DFT results

PBEsol+DMFT run on Ni2Pt2Ag5 (Immm) finished: computed energy gap = 0.00 eV